Calculated properties

According to DFT-LDA, the (010) facet of GeSi2N4 (P2_1/m) (d_slab = 5.9 Å) has an EA of 4.97 eV.
According to HSE06 hybrid DFT, the (11-20) surface of Cd2SeTe (P3m1) (9.1 Å film) has an EA of 3.89 eV.
According to r2SCAN+D3(BJ), a two-dimensional crystal of SnGeS4 (P2/m) (number of layers: 1) has an EA of 5.58 eV.
According to r2SCAN meta-GGA, the (010) surface of SnGeTe2 (Cm) (8.6 Å film) has an EA of 3.95 eV.
At the DFT-LDA level, a two-dimensional crystal of WMoS4 (C2/m) (2L) shows an EA of 4.38 eV.
According to DFT (PBE), the (110) surface of SiO2 (I-4) (6.3 Å film) has an EA of 4.65 eV. When SiO2 (amorphous) is measured, the electron affinity is 0.9 eV (298 K).
At the DFT (PBEsol) level, the (100) facet of Zn5S2Se2Te (Imm2) (d_slab = 8.0 Å) shows an EA of 3.71 eV.
According to DFT (PBEsol), the (010) facet of TaBiBa2O6 (C2/m) (d_slab = 6.0 Å) has an EA of 2.37 eV.
According to PBE0@PBE, the (100) facet of tetragonal yttrium oxide chloride (P4/nmm) (d_slab = 9.8 Å) has an EA of 1.03 eV.
At the PBE+D3(BJ) level, the (10-10) facet of LiI (lithium iodide) (P6_3mc) (d_slab = 11.9 Å) shows an EA of 2.19 eV. In experiments on LiI (Fm-3m), the electron affinity is 1.4 eV.
According to revPBE+D3(BJ), the (010) surface of LiAsSe2 (Cc) (8.1 Å film) has an EA of 4.43 eV.
At the HSEsol level, a sheet of Pd2TeSe3 (P21) (1 layer) (remark: doubtful) shows an EA of 3.82 eV.